Simulation summary

## La3Pt3Al8 [C2/m, monoclinic]
r²SCAN results
imaginary dielectric function ε2 (interband only) at 0.5 eV: 67
imaginary dielectric function ε2 (interband only) at 0.75 eV: 43
imaginary dielectric function ε2 (interband only) at 1 eV: 38
imaginary dielectric function ε2 (interband only) at 1.25 eV: 33
imaginary dielectric function ε2 (interband only) at 1.5 eV: 29
imaginary dielectric function ε2 (interband only) at 2 eV: 22

## Y2PS [P4/mmm, tetragonal]
r²SCAN results
imaginary dielectric function ε2 (interband only) at 0.5 eV: 11
imaginary dielectric function ε2 (interband only) at 0.75 eV: 5.7
imaginary dielectric function ε2 (interband only) at 1 eV: 2.1
imaginary dielectric function ε2 (interband only) at 1.25 eV: 1.1
imaginary dielectric function ε2 (interband only) at 1.5 eV: 1.0
imaginary dielectric function ε2 (interband only) at 2 eV: 1.5

## Sc2MnGeC [P4/mmm]
r²SCAN results
imaginary dielectric function ε2 (interband only) at 0.5 eV: 43
imaginary dielectric function ε2 (interband only) at 0.75 eV: 35
imaginary dielectric function ε2 (interband only) at 1 eV: 31
imaginary dielectric function ε2 (interband only) at 1.25 eV: 30
imaginary dielectric function ε2 (interband only) at 1.5 eV: 18
imaginary dielectric function ε2 (interband only) at 2 eV: 14

## La3ScIn4 [P4/mmm, tetragonal]
r²SCAN results
imaginary dielectric function ε2 (interband only) at 0.5 eV: 58
imaginary dielectric function ε2 (interband only) at 0.75 eV: 49
imaginary dielectric function ε2 (interband only) at 1 eV: 39
imaginary dielectric function ε2 (interband only) at 1.25 eV: 33
imaginary dielectric function ε2 (interband only) at 1.5 eV: 28
imaginary dielectric function ε2 (interband only) at 2 eV: 21

## SrNi2As2 [I4/mmm, tetragonal]
r²SCAN results
imaginary dielectric function ε2 (interband only) at 0.5 eV: 42
imaginary dielectric function ε2 (interband only) at 0.75 eV: 44
imaginary dielectric function ε2 (interband only) at 1 eV: 22
imaginary dielectric function ε2 (interband only) at 1.25 eV: 12
imaginary dielectric function ε2 (interband only) at 1.5 eV: 9.6
imaginary dielectric function ε2 (interband only) at 2 eV: 7.9

## Rh5IrIn6 [P2/m, monoclinic]
r²SCAN results
imaginary dielectric function ε2 (interband only) at 0.5 eV: 25
imaginary dielectric function ε2 (interband only) at 0.75 eV: 19
imaginary dielectric function ε2 (interband only) at 1 eV: 19
imaginary dielectric function ε2 (interband only) at 1.25 eV: 18
imaginary dielectric function ε2 (interband only) at 1.5 eV: 16
imaginary dielectric function ε2 (interband only) at 2 eV: 15

## MnRhS4 [P21/c]
r²SCAN results
imaginary dielectric function ε2 (interband only) at 3 eV: 17
imaginary dielectric function ε2 (interband only) at 5 eV: 11

## CrCuGa2 [P4/mmm, tetragonal]
r²SCAN results
imaginary dielectric function ε2 (interband only) at 0.5 eV: 20
imaginary dielectric function ε2 (interband only) at 0.75 eV: 24
imaginary dielectric function ε2 (interband only) at 1 eV: 23
imaginary dielectric function ε2 (interband only) at 1.25 eV: 32
imaginary dielectric function ε2 (interband only) at 1.5 eV: 23
imaginary dielectric function ε2 (interband only) at 2 eV: 28

## Nb5GaSb2 [I4/mcm, tetragonal]
r²SCAN results
imaginary dielectric function ε2 (interband only) at 0.5 eV: 72
imaginary dielectric function ε2 (interband only) at 0.75 eV: 51
imaginary dielectric function ε2 (interband only) at 1 eV: 39
imaginary dielectric function ε2 (interband only) at 1.25 eV: 31
imaginary dielectric function ε2 (interband only) at 1.5 eV: 30
imaginary dielectric function ε2 (interband only) at 2 eV: 23

## ScHf5P6 [C2/m, monoclinic]
r²SCAN results
imaginary dielectric function ε2 (interband only) at 3 eV: 9.2
imaginary dielectric function ε2 (interband only) at 5 eV: 10

## Zr2Rh2In3 [C2/m, monoclinic]
r²SCAN results
imaginary dielectric function ε2 (interband only) at 3 eV: 15
imaginary dielectric function ε2 (interband only) at 5 eV: 11

## Y6Ni2Pt [Immm, orthorhombic]
r²SCAN results
imaginary dielectric function ε2 (interband only) at 3 eV: 10
imaginary dielectric function ε2 (interband only) at 5 eV: 6.1

## SrLa2Zn6 [P6/mmm, hexagonal]
r²SCAN results
imaginary dielectric function ε2 (interband only) at 0.5 eV: 92
imaginary dielectric function ε2 (interband only) at 0.75 eV: 43
imaginary dielectric function ε2 (interband only) at 1 eV: 35
imaginary dielectric function ε2 (interband only) at 1.25 eV: 31
imaginary dielectric function ε2 (interband only) at 1.5 eV: 21
imaginary dielectric function ε2 (interband only) at 2 eV: 11

## BaPdSnGe2 [I4mm, tetragonal]
r²SCAN results
imaginary dielectric function ε2 (interband only) at 0.5 eV: 56
imaginary dielectric function ε2 (interband only) at 0.75 eV: 23
imaginary dielectric function ε2 (interband only) at 1 eV: 23
imaginary dielectric function ε2 (interband only) at 1.25 eV: 18
imaginary dielectric function ε2 (interband only) at 1.5 eV: 16
imaginary dielectric function ε2 (interband only) at 2 eV: 15

## Ti6Ta2Mo [P-3]
r²SCAN results
imaginary dielectric function ε2 (interband only) at 3 eV: 19
imaginary dielectric function ε2 (interband only) at 5 eV: 11

## AgAu2SiTe4 [I-42m, tetragonal]
r²SCAN+rVV10 results
imaginary dielectric function ε2 (interband only) at 3 eV: 8.7
imaginary dielectric function ε2 (interband only) at 5 eV: 7.7

## NiSnSe4 [C2/m, monoclinic]
r²SCAN+rVV10 results
imaginary dielectric function ε2 (interband only) at 3 eV: 9.4
imaginary dielectric function ε2 (interband only) at 5 eV: 5.7

## Hf3Al4C6 [R-3m, rhombohedral]
r²SCAN results
imaginary dielectric function ε2 (interband only) at 0.5 eV: 11
imaginary dielectric function ε2 (interband only) at 0.75 eV: 5.0
imaginary dielectric function ε2 (interband only) at 1 eV: 8.8
imaginary dielectric function ε2 (interband only) at 1.25 eV: 12
imaginary dielectric function ε2 (interband only) at 1.5 eV: 16
imaginary dielectric function ε2 (interband only) at 2 eV: 7.2

## LiBa2Cu3Sb4 [P-4m2]
r²SCAN results
imaginary dielectric function ε2 (interband only) at 0.5 eV: 27
imaginary dielectric function ε2 (interband only) at 0.75 eV: 17
imaginary dielectric function ε2 (interband only) at 1 eV: 9.1
imaginary dielectric function ε2 (interband only) at 1.25 eV: 5.3
imaginary dielectric function ε2 (interband only) at 1.5 eV: 4.9
imaginary dielectric function ε2 (interband only) at 2 eV: 6.1

## Zr4SnGe [P4/mcc, tetragonal]
r²SCAN results
imaginary dielectric function ε2 (interband only) at 0.5 eV: 39
imaginary dielectric function ε2 (interband only) at 0.75 eV: 34
imaginary dielectric function ε2 (interband only) at 1 eV: 33
imaginary dielectric function ε2 (interband only) at 1.25 eV: 26
imaginary dielectric function ε2 (interband only) at 1.5 eV: 20
imaginary dielectric function ε2 (interband only) at 2 eV: 18

## PrYbSe3 [Cmcm]
r²SCAN+rVV10 results
imaginary dielectric function ε2 (interband only) at 0.5 eV: 22
imaginary dielectric function ε2 (interband only) at 0.75 eV: 8.1
imaginary dielectric function ε2 (interband only) at 1 eV: 3.0
imaginary dielectric function ε2 (interband only) at 1.25 eV: 3.4
imaginary dielectric function ε2 (interband only) at 1.5 eV: 2.0
imaginary dielectric function ε2 (interband only) at 2 eV: 1.8

## Ti3TaC2 [R-3m]
r²SCAN results
imaginary dielectric function ε2 (interband only) at 0.5 eV: 33
imaginary dielectric function ε2 (interband only) at 0.75 eV: 26
imaginary dielectric function ε2 (interband only) at 1 eV: 26
imaginary dielectric function ε2 (interband only) at 1.25 eV: 24
imaginary dielectric function ε2 (interband only) at 1.5 eV: 23
imaginary dielectric function ε2 (interband only) at 2 eV: 18

## ScRh5Ga4 [P4/mmm, tetragonal]
r²SCAN results
imaginary dielectric function ε2 (interband only) at 0.5 eV: 28
imaginary dielectric function ε2 (interband only) at 0.75 eV: 33
imaginary dielectric function ε2 (interband only) at 1 eV: 31
imaginary dielectric function ε2 (interband only) at 1.25 eV: 26
imaginary dielectric function ε2 (interband only) at 1.5 eV: 19
imaginary dielectric function ε2 (interband only) at 2 eV: 17

## Sc3Co [Pnma, orthorhombic]
r²SCAN results
imaginary dielectric function ε2 (interband only) at 3 eV: 14
imaginary dielectric function ε2 (interband only) at 5 eV: 5.3

## Sr5Ir2Ga5 [C2/m]
r²SCAN results
imaginary dielectric function ε2 (interband only) at 3 eV: 6.8
imaginary dielectric function ε2 (interband only) at 5 eV: 3.1

## Y4AuBiSe2 [P2/m, monoclinic]
r²SCAN+rVV10 results
imaginary dielectric function ε2 (interband only) at 3 eV: 7.8
imaginary dielectric function ε2 (interband only) at 5 eV: 9.9

## TiPd2Pt9 [P4/mmm, tetragonal]
r²SCAN results
imaginary dielectric function ε2 (interband only) at 3 eV: 15
imaginary dielectric function ε2 (interband only) at 5 eV: 5.1

## Zr2Pt4Zn3 [C2/m]
r²SCAN results
imaginary dielectric function ε2 (interband only) at 3 eV: 17
imaginary dielectric function ε2 (interband only) at 5 eV: 11

## Sc4InC2S [P-6m2, hexagonal]
r²SCAN results
imaginary dielectric function ε2 (interband only) at 0.5 eV: 5.6
imaginary dielectric function ε2 (interband only) at 0.75 eV: 8.6
imaginary dielectric function ε2 (interband only) at 1 eV: 17
imaginary dielectric function ε2 (interband only) at 1.25 eV: 16
imaginary dielectric function ε2 (interband only) at 1.5 eV: 11
imaginary dielectric function ε2 (interband only) at 2 eV: 11

## Ti3Cu4In [P4/mmm, tetragonal]
r²SCAN results
imaginary dielectric function ε2 (interband only) at 3 eV: 9.6
imaginary dielectric function ε2 (interband only) at 5 eV: 9.9

## DyAuPb [F-43m]
r²SCAN results
imaginary dielectric function ε2 (interband only) at 0.5 eV: 8.6
imaginary dielectric function ε2 (interband only) at 0.75 eV: 11
imaginary dielectric function ε2 (interband only) at 1 eV: 12
imaginary dielectric function ε2 (interband only) at 1.25 eV: 15
imaginary dielectric function ε2 (interband only) at 1.5 eV: 26
imaginary dielectric function ε2 (interband only) at 2 eV: 32

## Zr2Ag [C2/m]
r²SCAN results
imaginary dielectric function ε2 (interband only) at 3 eV: 15
imaginary dielectric function ε2 (interband only) at 5 eV: 6.5